Calculated properties

Cl substituting for an outer S atom in free-standing monolayer TiS3 by hybrid DFT (HSE06) (remark: such sites, shapes and spins missed their lab check) → total magnetic moment (spin only) in charge state +1 0.0 μB, distance from Cl to the nearest S atom, charge state q = +1 2.02 Å, Bader charge on Cl (q = +1) -0.24 e, total magnetic moment (spin only) in charge state 0 1 μB, distance from Cl to the nearest S atom, charge state q = 0 2.04 Å, Bader charge on Cl (q = 0) -0.28 e
atomic helium (one atom) on free-standing pristine ML 1H-MoTe2, at the in-pore minimum by HSE06-D3(BJ) on r2SCAN+rVV10 geometries → net spin magnetic moment μ_s 2 μB, calculated Γ-point energy gap E_g in a supercell with 63 sheet atoms 1.35 eV
Sn_Si close to the SiO2–Si3N4 interface, mixed N/O coordination (1 N, 3 O), 1.2 Å inside a-SiO2 from interface 2 by hybrid DFT (HSE06) (remark: one site in one model) → net spin moment, q = 0 0.00 μB, shortest interatomic distance from the Sn atom to a bonded neighbour, O, charge state 0 1.921 Å, q_IAO(Sn), charge state 0 1.80 e
a Ge vacancy near the interface of pseudomorphic Si0.5Ge0.5 on Si(001), 2.1 Å into the Si0.5Ge0.5 from interface 1, at a site bonded to 4 Si by hybrid DFT (HSE06) (remark: one site in one model) → net spin moment, q = -2 0.00 μB, minimum silicon–silicon separation across the vacancy in the -2 charge state 2.52 Å
substitutional N on an O site with added H near the amorphous Al2O3/amorphous InGaZn4O7 interface, 0.3 Å deep in a-Al2O3, measured from interface 1 by hybrid DFT (HSE06) (remark: one site in one model) → net spin moment, q = -1 1 μB, largest atomic Hirshfeld spin population, on N, charge state -1 0.57 μB
near-interface H-decorated B_C defect in the polar-face SiO2/4H-SiC stack, 4H-SiC(0001) Si-face/SiO2, interface no. 1, 3.8 Å on the semiconductor side by hybrid DFT (HSE06) (remark: one site in one model) → net spin moment, q = 0 0.00 μB
substitutional C on an O site with added F near the amorphous SiO2/amorphous InGaZnO4 interface, 1.7 Å deep in a-InGaZnO4, measured from interface 1 by hybrid DFT (HSE06) (remark: one site in one model) → net spin moment, q = +1 0.00 μB
V_O defect in the interface region of GeO2 on Ge(111), 2-coordinated site (all Ge) in amorphous GeO2, 0.6 Å away from interface 1 by hybrid DFT (HSE06) (remark: one site in one model) → net spin moment, q = -1 1 μB, minimum germanium–germanium separation across the vacancy in the -1 charge state 2.63 Å, largest atomic Hirshfeld spin population, on Ge, charge state -1 0.19 μB
oxygen vacancy with incorporated hydrogen near the interface between amorphous HfO2 and the amorphous SiO2 beneath it, 2.7 Å deep in a-HfO2, measured from interface 1 by hybrid DFT (HSE06) (remark: one site in one model) → net spin moment, q = 0 1 μB, shortest interatomic distance from the H atom to a bonded neighbour, Hf, charge state 0 2.102 Å, q_IAO(H), charge state 0 -0.38 e, largest atomic Hirshfeld spin population, on Hf, charge state 0 0.41 μB
substitutional Al on the Ga site near the interface of Al0.25Ga0.75N grown pseudomorphically on GaN(0001), 1.0 Å inside GaN from its Ga-polar (0001) interface with Al0.25Ga0.75N (interface 1), bonded to 4 N by hybrid DFT (HSE06) (remark: one site in one model) → net spin moment, q = 0 0.00 μB, shortest interatomic distance from the Al atom to a bonded neighbour, N, charge state 0 1.895 Å, q_IAO(Al), charge state 0 1.08 e
vacant Si site near the interface between a SiO2 overlayer and Si0.75Ge0.25(110) constrained to the in-plane lattice of Si, Si0.75Ge0.25 side of interface 1, depth 8.7 Å, 4 Si first neighbours by hybrid DFT (HSE06) (remark: one site in one model) → net spin moment, q = 0 0.00 μB, minimum silicon–silicon separation across the vacancy in the 0 charge state 2.87 Å
H interstitial near the amorphous Y2O3/amorphous SiO2 interface, depth of 3.9 Å in amorphous SiO2 from interface 1, 1 O neighbor(s) in charge state +1, 1 Si neighbor(s) in charge state -1 by hybrid DFT (HSE06) (remark: one site in one model) → net spin moment, q = 0 1 μB, q_IAO(H), charge state 0 0.01 e, largest atomic Hirshfeld spin population, on H, charge state 0 0.88 μB
Mg-for-Ga substitution at a Ga dangling bond with three N back-bonds near the interface of Si3N4 on polar Al0.25Ga0.75N surfaces, depth 0.6 Å in Al0.25Ga0.75N from interface 1 between metal-polar (0001) Al0.25Ga0.75N and Si3N4 by hybrid DFT (HSE06) (remark: one site in one model; the defect moves or rebonds away from this site) → net spin moment, q = -2 0.00 μB, shortest interatomic distance from the Mg atom to a bonded neighbour, N, charge state -2 2.049 Å, q_IAO(Mg), charge state -2 1.56 e
O-vacancy–F complex near the interface of HfO2 on SiO2 on Si(001), in amorphous SiO2, 0.1 Å from interface 1, where the upper (001) face of Si meets SiO2 by hybrid DFT (HSE06) (remark: one site in one model) → net spin moment, q = +1 0.00 μB, shortest interatomic distance from the F atom to a bonded neighbour, Si, charge state +1 1.778 Å, q_IAO(F), charge state +1 -0.46 e
O-vacancy defect close to the Al2O3-on-InP(001) interface (InP termination: In), 4.6 Å into the amorphous Al2O3 from interface 1, the upper cation-terminated (001) face of InP against Al2O3, at a site bonded to 3 Al by hybrid DFT (HSE06) (remark: one site in one model; a charge may be bound only by the small cell) → net spin moment, q = +2 0.00 μB, minimum aluminum–aluminum separation across the vacancy in the +2 charge state 3.39 Å
near-interfacial V_N in an amorphous Al2O3/Si3N4 bilayer, both layers amorphous, 2-coordinated site (all Si) in amorphous Si3N4, 4.1 Å away from interface 2 by hybrid DFT (HSE06) (remark: one site in one model) → net spin moment, q = +1 0.00 μB, minimum silicon–silicon separation across the vacancy in the +1 charge state 3.14 Å